DFT results

PBE run on Al2 Ga2 S3 Se3 (P1), superlattice with 2/2 periodicity finished: mean S–neighbor distance (2 nearest neighbors) = 2.297 angstrom
SevenNet-l3i5+D3(BJ) (machine-learned potential) run on hexagonal GaInO3 (P63/mmc) finished: E_f = -1.80 eV atom⁻¹
PBEsol run on Al8 Ba1 Sr1 (P4/mmm), superlattice with 1/1 periodicity finished: E_f = -0.23 eV atom⁻¹
PBEsol run on Ge1 Hg1 N2 (P3m1) (remark: doubtful) finished: near-Fermi-level density of states (DOS, window half-width ≈ 0.4 eV) = 0.166 states/eV per atom
HSE06@PBE run on Ga2TeSe, sheet finished: computed bandgap energy = 1.96 eV
PBE run on Cd2 S2 Se1 Te1 Zn2 (P-42_1m), superlattice with 2/2 periodicity finished: directionally averaged hole effective mass (harmonic mean) = 0.217 m₀
LDA run on In2 S1 Se1, two-dimensional crystal finished: computed minimum direct band gap = 1.637 eV
vdW-DF-cx run on Cl4 Zr1 (P2/c) (remark: doubtful) finished: directionally averaged hole effective mass (harmonic mean) = 1.764 m₀
r2SCAN run on Ta1 V1 (Cmmm), superlattice with 1/1 periodicity finished: cell volume per atom = 16.0 A^3/atom
LAK run on α-CsSnBr3 (remark: doubtful: it includes the strain energy of another functional's geometry) finished: E_f = -1.48 eV atom⁻¹
PBEsol run on Co1 Ni1 Te4 (P-3m1), superlattice with 1/1 periodicity finished: E_f = -0.26 eV atom⁻¹
r2SCAN+rVV10 run on Pd (remark: doubtful) finished: near-Fermi-level density of states (DOS, window half-width ≈ 0.4 eV) = 1.576 states/eV per atom
vdW-DF-cx run on ZrTiSi2 (Pmn21) finished: computed bandgap energy = 0.00 eV
r2SCAN run on Ba1 O6 Sn1 Sr1 Zr1 (Pmm2), superlattice with 2/2 periodicity (remark: doubtful: it includes the strain energy of another functional's geometry) finished: E_f = -3.05 eV atom⁻¹
rev-vdW-DF2 run on Mo1 Te2, two-dimensional crystal finished: E_f = -0.17 eV atom⁻¹
HSE06@PBE run on Cl4 Hf1 (P2/c) finished: computed bandgap energy = 5.45 eV
HSE06@PBE run on Bi2 S1 Te2, two-dimensional crystal, bilayer, parallel stacking, Te over Te finished: E_vac − E_CBM = 4.33 eV
LDA run on MoWAl2N4 (P3m1), 2 + 2 superlattice finished: cell volume per atom = 10.8 A^3/atom
SevenNet-0 (machine-learned potential) run on Al2 Ge1 Mn2 Si1 (P4/nmm), superlattice with 2/2 periodicity finished: elastic modulus C44 = 8.47 GPa, ν_H = 0.413
PBEsol run on As1 In4 N2 Sb1 (Pmm2), superlattice with 1/1 periodicity finished: near-Fermi-level density of states (DOS, window half-width ≈ 0.4 eV) = 0.275 states/eV per atom
PBE+D3(BJ) run on HfSe2, sheet, two layers, turned 180°, Se over Hf (remark: doubtful) finished: valence band maximum below the vacuum level = 5.48 eV
PW91 run on Se1 Te1 W1, two-dimensional crystal, double layer, interlayer rotation 180°, Te at the W top site finished: computed bandgap energy = 0.84 eV
r2SCAN run on As1 Co1 Pd1 Sb1 (Pmm2) finished: E_f = -0.20 eV atom⁻¹
PBEsol run on AlGaPAs (P-4m2), 2 + 2 superlattice finished: computed bandgap energy = 1.08 eV